Simulation summary

Task: estimate the HSE06 on r2SCAN geometries result for an In atom (neighbours O at 2.06, 2.07, 2.12, 2.19 and 2.19 Å; nearest metal Ga at 2.90 Å; 4.53 Å from the defect) at an O vacancy (charge +1; the missing O was bonded to 2 In and 1 Ga; nearest metals Ga at 1.7 Å, In at 2.0 Å, In at 2.3 Å, Ga at 3.3 Å and Zn at 3.8 Å) in InGaZnO<sub>4</sub> (amorphous, low density, 4.75 g/cm³) (remark: a learned potential made the glass; this form is never the stable one in HSE06).
Answer: N<sub>s</sub>↑ − N<sub>s</sub>↓ in the atom's PAW sphere 0.002 electrons, spin-up minus spin-down p occupancy of the atom's PAW sphere 0.001 electrons and d spin density integrated over the atom's PAW sphere 0.000 electrons